DFT results

[r²SCAN+rVV10] p(2×2)-O/Ir(111) (0.25 ML, fcc hollow), Se atom (bonded to 2 H, and to Ir of the surface) of intact adsorbed H2Se, coverage 0.98 per nm²: bond length d(Se-H) = 1.48 Å, interatomic distance of the Se-Ir bond (adsorbate to substrate) = 2.46 Å, Δz above the uppermost heavy atom of the adsorbate-free surface = 1.3 Å